BAs (F-43m, No. 216) (sheared along [-1-12] on (111), cell otherwise free to relax) was studied in DFT-r2SCAN, where its minimum phonon frequency over q-points commensurate with a small supercell at a shear strain of 24.5% (excluding acoustic modes at Γ, imaginary given as negative) equals 3.80 THz. TiN (Fm-3m, No. 225) (uniaxial tension along [100] superimposed on a constant hydrostatic tensile stress of 2 GPa, other stress components relaxed, stress and strain relative to the hydrostatic state) was studied in DFT-r2SCAN, where its min. phonon freq. (7.5% tensile strain, small-supercell q-points, excl. Γ acoustic modes, imaginary if < 0) equals -0.62 THz. Within DFT-r2SCAN, ZrB2 (P6/mmm, No. 191) (AlB2 structure, sheared on the (10-10) plane in the [0001] direction, all other stresses zero) is found to have a minimum phonon frequency over q-points commensurate with a small supercell at a shear strain of 24.5% (excluding acoustic modes at Γ, imaginary given as negative) of 2.33 THz. CoSi2 (Fm-3m, No. 225) (fluorite-type structure, under a constant hydrostatic pressure of 4 GPa, in shear on (001) along [110], other stresses relaxed, stress and strain counted from the hydrostatic state) was studied in DFT-r2SCAN (remark: the structure may change to another form before the highest stress; past the first instability in r2SCAN), where its minimum phonon frequency over q-points commensurate with a small supercell at a shear strain of 14.9% (excluding acoustic modes at Γ, imaginary given as negative) equals -2.06 THz, its minimum phonon frequency over q-points commensurate with a small supercell at a shear strain of 17.5% (excluding acoustic modes at Γ, imaginary given as negative) equals -2.42 THz and its minimum phonon frequency over q-points commensurate with a small supercell at a shear strain of 35% (excluding acoustic modes at Γ, imaginary given as negative) equals -4.78 THz. Rh (Fm-3m) (in shear on (111) along [11-2], other stresses relaxed) was studied in DFT-r2SCAN, where its minimum phonon frequency over q-points commensurate with a small supercell at a shear strain of 12.2% (excluding acoustic modes at Γ, imaginary given as negative) equals 1.08 THz. Within DFT-r2SCAN, Ir (Fm-3m, No. 225) (sheared along [-1-12] on (111), cell otherwise free to relax) (remark: past the first instability in r2SCAN) is found to have a minimum phonon frequency over q-points commensurate with a small supercell at a shear strain of 17.5% (excluding acoustic modes at Γ, imaginary given as negative) of -1.47 THz. Al (Fm-3m, No. 225) ((110) equi-biaxial tensile straining with free Poisson relaxation perpendicular to the plane) was studied in DFT-r2SCAN, where its lowest phonon frequency at 8% biaxial strain (small-supercell wavevectors, translational modes excluded, negative if imaginary) equals 2.53 THz and its lowest phonon frequency at 12% biaxial strain (small-supercell wavevectors, translational modes excluded, negative if imaginary) equals 0.64 THz. Within DFT-r2SCAN, Cu (Fm-3m) (in shear on (001) along [100], other stresses relaxed) is found to have a minimum phonon frequency over q-points commensurate with a small supercell at a shear strain of 10.5% (excluding acoustic modes at Γ, imaginary given as negative) of 1.49 THz. Within DFT-r2SCAN, Al2O3 (R-3c) (corundum-type structure, in biaxial tension in (10-10), equal strains in the plane, free along its normal) is found to have a lowest phonon frequency at 6% biaxial strain (small-supercell wavevectors, translational modes excluded, negative if imaginary) of 4.16 THz and a lowest phonon frequency at 8% biaxial strain (small-supercell wavevectors, translational modes excluded, negative if imaginary) of 1.85 THz. C (Fd-3m, No. 227) (uniaxial tension along [100] superimposed on a constant hydrostatic pressure of 8 GPa, other stress components relaxed, stress and strain relative to the hydrostatic state) was studied in DFT-r2SCAN, where its min. phonon freq. (32.5% tensile strain, small-supercell q-points, excl. Γ acoustic modes, imaginary if < 0) equals 4.91 THz. Ge (Fd-3m) (under a constant hydrostatic tension of 2 GPa, in shear on (111) along [11-2], other stresses relaxed, stress and strain counted from the hydrostatic state) was studied in DFT-r2SCAN, where its minimum phonon frequency over q-points commensurate with a small supercell at a shear strain of 24.5% (excluding acoustic modes at Γ, imaginary given as negative) equals 1.96 THz. Within DFT-r2SCAN, AlNi (Pm-3m, No. 221) (uniaxial tension along [100] superimposed on a constant hydrostatic pressure of 8 GPa, other stress components relaxed, stress and strain relative to the hydrostatic state) is found to have a min. phonon freq. (35% tensile strain, small-supercell q-points, excl. Γ acoustic modes, imaginary if < 0) of 2.72 THz and a min. phonon freq. (37.5% tensile strain, small-supercell q-points, excl. Γ acoustic modes, imaginary if < 0) of 2.28 THz. Within DFT-r2SCAN, TiSi2 (Fddd, No. 70) (structure type C54, axis convention c > a > b, tensile axis [011], other σ_ij = 0) (remark: past the first instability in r2SCAN) is found to have a min. phonon freq. (12.5% tensile strain, small-supercell q-points, excl. Γ acoustic modes, imaginary if < 0) of 1.92 THz and a min. phonon freq. (15% tensile strain, small-supercell q-points, excl. Γ acoustic modes, imaginary if < 0) of -1.77 THz. Within DFT-r2SCAN, WSi2 (I4/mmm, No. 139) (C11b phase, (100) equibiaxial tensile strain, relaxed along the plane normal) is found to have a lowest phonon frequency at 6% biaxial strain (small-supercell wavevectors, translational modes excluded, negative if imaginary) of 1.82 THz and a lowest phonon frequency at 8% biaxial strain (small-supercell wavevectors, translational modes excluded, negative if imaginary) of 0.47 THz. Within DFT-r2SCAN, SiC (P6_3mc, No. 186) (4H polytype, [10-10] uniaxial tension, all other stress components zero) is found to have a min. phonon freq. (15% tensile strain, small-supercell q-points, excl. Γ acoustic modes, imaginary if < 0) of 5.68 THz. Mo (Im-3m, No. 229) (compression ∥ [110], all other σ_ij = 0) was studied in DFT-r2SCAN, where its lowest vibrational frequency of a small supercell strained 11% in compression (rigid translations removed, imaginary shown as negative) equals 3.12 THz.